Computed values

polar o-ZrO2 co-doped on the cation sublattice with In (6.25%) and Ta (6.25%) (zero external stress, one special quasi-random Zr28In2Ta2O64 cell, domain-wall-free switching with interchange of the spacer and polar layers) was studied in r2SCAN (remark: the same calculation in r2SCAN+rVV10 missed its lab check; another path to the same state is lower; real films switch at far lower fields), where its intrinsic coercive field from the maximum slope of the switching path, forward equals 10.6 MV/cm and its intrinsic coercive field from max. dE/dP along the path, backward switching equals 10.5 MV/cm.
The point defect Ce_{Li} in ferroelectric lithium niobate was studied in r2SCAN (remark: this charge state isn't settled), where its nearest-neighbour distance dNN of Ce (neighbour: O), charge -2 equals 2.19 Å and its displacement of Ce from the lattice site in charge state -2 equals 0.60 Å.
Within rev-vdW-DF2, an ordered monolayer of the silanetriol C8H20O3Si (O-H* + R-Si(OH)3 → O-Si(OH)2R* + H2O, R = octyl) on α-cristobalite SiO2(101) with 4.9 Q³ silanols per nm² (packing density 2.45 molecules/nm², 1 per supercell) (remark: not checked against measurements; the silanes aren't cross-linked) is found to have a reaction energy per molecule relative to the uncoated surface and gas-phase molecules (negative = favorable) of -1.37 eV and a reaction energy per unit area relative to the uncoated surface and gas-phase molecules (negative = favorable) of -3.4 eV/nm².
the gas-phase bond fission of TaH2 yielding TaH + H was studied in r2SCAN-D4//ωB97X-D3(BJ) (remark: not checked against measurements; a ground state's spin is unsure), where its bond dissociation energy at 0 K equals 2.91 eV.
Within rev-vdW-DF2, an ordered monolayer of the silanetriol C4H12O3Si (O-H* + R-Si(OH)3 → O-Si(OH)2R* + H2O, R = butyl) on hydroxylated α-Al2O3(0001) (15.3 bridging OH/nm²) (packing density 3.41 molecules/nm², 2 per supercell) (remark: the silanes aren't cross-linked) is found to have a number of gauche dihedrals in the tail chains of 0 per cell, a number of adsorbate–surface bonds averaged over the molecules of 1 per molecule and a mean Si_ads–O_surf bond length of 1.67 Å.
Within transition-state theory on CCSD(T)//PBE0-D3(BJ), the gas-phase reaction SiMe2(OMe)2 + NH3 → SiMe2(NH2)(OMe) + MeOH (remark: not checked against measurements; the barrier from the reactants' complex may be much higher) is found to have a log10(k_obs/s⁻¹) under pseudo-first-order conditions, 100 Pa co-reactant, 200 °C of -13.2, a log10(k_obs/s⁻¹) under pseudo-first-order conditions, 100 Pa co-reactant, 300 °C of -10.5 and a log10(k_obs/s⁻¹) under pseudo-first-order conditions, 100 Pa co-reactant, 400 °C of -8.5.
Within PBEsol (partly with r2SCAN force constants) + T-matrix and Boltzmann transport, the point defect P_{N} in indium nitride (direction-averaged, at a neutral defect density of 1e20 cm^-3) (remark: the same calculation in r2SCAN missed its lab check; the host's gap nearly or wholly closes in this functional) is found to have a LTC at room temperature with the defect modelled solely by its mass difference ΔM of 110 W/(m·K) and a κL (300 K, defect IFC perturbation only) of 67.0 W/(m·K).
Within vdW-DF2, SiMe3(OMe) adsorbed on bare Rh(111) (undissociated, 1.01 molecules/nm²) (remark: the same calculation in r2SCAN+rVV10 missed its lab check) is found to have an adsorption energy (negative if bound) of -0.57 eV.
An O atom (bonded to 2 In and 2 Zn; 3.45 Å from the defect) at an O vacancy (charge 0; the missing O was bonded to 1 In, 1 Ga and 2 Zn; nearest metals Zn at 1.8 Å, Ga at 1.9 Å, In at 2.0 Å, Zn at 2.5 Å and Zn at 3.7 Å) in melt-quenched amorphous InGaZnO4 (quench rate 270 K/ps) was studied in LAK on r2SCAN geometries (remark: such values missed their lab check; a learned potential made the glass; the sign means little, as η is near 1), where its ¹⁷O quadrupolar coupling constant C_Q equals -3.13 MHz.
Within rev-vdW-DF2, CHCCHCC adsorbed on the Al/Ni termination of NiAl(110) is found to have a net QTAIM charge on the adsorbate of -2.12 e, a ΔΦ_ads at an area of 0.94 nm² per adsorbate of -0.47 eV and a highest harmonic wavenumber of the adsorbate of 3018 cm⁻¹.
Within transition-state theory on rev-vdW-DF2//r2SCAN+rVV10, the reaction C6H6N* + H2 → aniline + H* at a full inhibitor layer of aniline (bound by aniline → C6H6N* + ½ H2; 2.0 per nm²) on bare W(110) (1.48 nm² cell, gas at 10 Pa) (remark: r2SCAN+rVV10 missed its lab check on layers' densities and losses; a barrierless path may exist; the saddle covers only part of the step) is found to have a common logarithm of the rate coefficient for the reverse process (per second) at 250 °C of 6.6 and a decadic logarithm of the reaction probability per incident molecule at 250 °C of -15.3.
gaseous ZrCl2(NEtMe) (name: dichloro(ethylmethylamido)zirconium) was studied in ωB97X-D3(BJ), where its vibrational zero-point energy equals 3.079 eV.
Within RPBE//rev-vdW-DF2, the dissociation of Mo(NH3)F2* into MoF2* and NH3* on Mo/N-terminated β-Mo2N(001) is found to have a forward activation barrier from the adsorbed reactant of 0.72 eV.
Within r2SCAN on HSE06 geometries, the point defect Mg_{C} in cubic diamond (carbon) (charge 0, spin 1, about C3v symmetry, nucleus: C with 4 C at 1.49 to 1.56 Å, 1.49 Å from the atom with the most spin, mean of 6 alike) (remark: in a test radical the isotropic part was over 25% off the all-electron value) is found to have an isotropic HFCC for ¹³C of -6.41 MHz and an anisotropic ¹³C HFC A_aniso (A∥ = A_iso + 2A_aniso) of 1.27 MHz.
the fourth transition state in the aqueous cleavage of the Si-O bond of SiF3-OGe(OH)3 (a cluster model of SiGe's oxide) by OH⁻ (3 further explicit waters, etchant at 1 mol/L, associative path; at this point: Si-O breaks) was studied in B3LYP-D4/C-PCM (remark: the vibrations don't confirm a saddle), where its internuclear distance of the scissile Si–O bond to the leaving group equals 2.135 Å and its modulus of the imaginary frequency ωi equals 1 cm⁻¹.
Within LAK on r2SCAN geometries, a Zn atom (bonded to 3 O; to 4 O without the defect; 1.77 Å from the defect) at an O vacancy (charge 0; the missing O was bonded to 2 In, 1 Ga and 1 Zn; nearest metals Zn at 1.8 Å, In at 1.8 Å, Ga at 2.3 Å, In at 2.6 Å and Zn at 3.3 Å) in amorphous oxide with a metal composition of In:Ga:Zn = 1:3:6 (remark: such values missed their lab check; a learned potential made the glass; it may ionize in a larger cell) is found to have a zinc-67 quadrupolar coupling C_Q of 34.7 MHz.